With r2SCAN+SOC, we obtain for a neutral Lu vacancy in Ra2LuMoO6 (space group Fm-3m) (40-atom cell) a mean density of states in a window of roughly ±0.4 eV centred on EF of 0.159 states/eV per atom. Calculations on Hf_V in Ta2VSi2 (space group P4/mbm, #127) (1 in every 6 substituted) with LDA yield a mean density of states in a window of roughly ±0.4 eV centred on EF of 0.635 states/eV per atom. Calculations on Cr substituting for Mn in HfMnPd6 (space group P63/mmc) (16.7% Cr) with PBEsol yield a mean density of states in a window of roughly ±0.4 eV centred on EF of 0.701 states/eV per atom, a spin polarisation in the vicinity of the Fermi level of 17.23 %, a total magnetic moment per cell of 21.6 μ_B and a maximum spin magnetic moment on a single atom of 3.881 μ_B. With HISS, we obtain for neutral Ge_Mg (site 2 of 3) in Sr2Mg4InGe3 (space group P-4m2, #115) (30-atom supercell) a mean density of states in a window of roughly ±0.4 eV centred on EF of 0.180 states/eV per atom. With r2SCAN, we obtain for a neutral Zr vacancy in ZrNb2MoN4 (space group P3m1) (32-atom cell) a mean density of states in a window of roughly ±0.4 eV centred on EF of 0.228 states/eV per atom. Calculations on a neutral In vacancy (12-fold site) in Y3AgIn5 (space group P31m) (27-atom cell) with HSE06 yield a mean density of states in a window of roughly ±0.4 eV centred on EF of 0.350 states/eV per atom. With r2SCAN, we obtain for TiPt4Pd3Si8 (space group Pm, #6) a mean density of states in a window of roughly ±0.4 eV centred on EF of 0.352 states/eV per atom. Calculations on Sb substituting for Si in YCuSi (space group Pmmm) (1 in 8) with SOGGA yield a mean density of states in a window of roughly ±0.4 eV centred on EF of 0.505 states/eV per atom. With r2SCAN, we obtain for neutral S_Ge in Sc6Ge2PS3 (space group C2/m, #12) (36-atom supercell) a mean density of states in a window of roughly ±0.4 eV centred on EF of 0.290 states/eV per atom. With HSE06, we obtain for In_Ge in MnGaGe (space group P4/nmm, #129) (1 in every 8 substituted) a mean density of states in a window of roughly ±0.4 eV centred on EF of 0.274 states/eV per atom, a spin polarisation in the vicinity of the Fermi level of -5.31 % and a maximum spin magnetic moment on a single atom of 4.006 μ_B. With r2SCAN, we obtain for a neutral Mg-on-Zr antisite in Mg2Zr3Pd3 (space group P63/mcm) (32-atom cell) a mean density of states in a window of roughly ±0.4 eV centred on EF of 0.702 states/eV per atom. Calculations on LuAg4 (space group C2/m, #12) with r2SCAN yield a mean density of states in a window of roughly ±0.4 eV centred on EF of 0.288 states/eV per atom. With BEEF-vdW, we obtain for P substituting for S in Ti5As2S (space group Pbam) (1 in 4) a mean density of states in a window of roughly ±0.4 eV centred on EF of 0.771 states/eV per atom. Calculations on Ti4MoRu3 (space group P4/mmm, #123) with HSE06 yield a mean density of states in a window of roughly ±0.4 eV centred on EF of 0.449 states/eV per atom. Calculations on Ba7Al13 (space group P-3m1, #164) with N12 yield a mean density of states in a window of roughly ±0.4 eV centred on EF of 0.480 states/eV per atom. With LDA, we obtain for TiCo2Al5 (space group P2/m, #10) a mean density of states in a window of roughly ±0.4 eV centred on EF of 0.666 states/eV per atom.